r2SCAN+U+rVV10 gives Tl2V2HBr5 [C2/m] a formation enthalpy of -0.9 eV per atom.
r2SCAN+rVV10 predicts that ZnKN [#194] has a formation enthalpy of -0.1 eV per atom.
r2SCAN+U gives FeNaGe₂O₆ [#15] a formation enthalpy of -1.9 eV per atom.
r2SCAN+rVV10 gives Rb₂Fr₂OBr₂ [#139] a formation enthalpy of -1.6 eV per atom.
r2SCAN+U predicts that Mg3NiO4 [Pm-3m] has a formation enthalpy of -2.6 eV per atom.
GGA-PBE gives Ga₂CoTi₆ [#189] a formation enthalpy of -0.4 eV per atom.
r2SCAN+D3 gives CuNCl [#164] a formation enthalpy of -0.4 eV per atom.
In the lab, Bi2TeSe2 (R-3m) shows a formation enthalpy of -128 kJ/mol. r2SCAN+rVV10 gives Bi₂TeSe₂ [#160] a formation enthalpy of -0.4 eV per atom.